1. tetragonal TaVSi (space group #129): WC calculated band gap 0.00 eV
2. tetragonal V₅Al₃(100) (space group #119), 7.4 Å slab: HSEsol calculated band gap 0.00 eV